Within HSE06, the C–Ga complex (C_N–Ga_Al) in wurtzite AlN (P6_3mc, no. 186) (in its lowest form at each charge) (remark: not checked against measurements) is found to have a relaxation volume (charge -1, Fermi level at the valence band top) of 6.3 Å³, a relaxation volume (charge -1, Fermi level at the conduction band bottom) of -0.7 Å³, a slope of the formation energy with tensile biaxial strain in the (001) plane (charge -1, Fermi level at the valence band top) of -231 meV/% and a slope of the formation energy with tensile strain under uniaxial stress along [100] (charge -1, Fermi level at the valence band top) of -82 meV/%.
An O atom (bonded to 2 Ga and 1 Zn; to 3 Ga and 1 Zn without the defect; 3.03 Å from the defect) at an O vacancy holding one H (charge +1; as H on metal; the missing O was bonded to 2 Ga and 1 Zn; nearest metals Ga at 1.6 Å, Zn at 2.6 Å, Ga at 2.7 Å, Ga at 2.9 Å and Ga at 3.1 Å) in amorphous In-Ga-Zn-O (In:Ga:Zn = 1:2:1) was studied in LAK on r2SCAN geometries (remark: such values missed their lab check; a learned potential made the glass), where its quadrupole coupling C_Q of ¹⁷O equals 4.83 MHz.
Within PBE0-D3(BJ)//ωB97X-D3(BJ), cleavage of the Mn(CO)5–SiH3 bond in gas-phase Mn(SiH3)(CO)5 (remark: not checked against measurements) is found to have a bond dissociation energy at 0 K of 2.52 eV.
cubic AlFe (Pm-3m, no. 221) (in tension along [100], other stresses relaxed) was studied in r²SCAN (remark: a lower, probably false magnetic state was set aside; run without spin, though a magnetic state lies lower at the highest stress; past the first instability in r2SCAN), where its lowest phonon frequency (over a small supercell's wavevectors without the translations, negative if imaginary, at 7.5% tensile strain) equals -2.17 THz, its lowest phonon frequency (over a small supercell's wavevectors without the translations, negative if imaginary, at 10% tensile strain) equals -3.12 THz and its lowest phonon frequency (over a small supercell's wavevectors without the translations, negative if imaginary, at 17.5% tensile strain) equals -4.68 THz.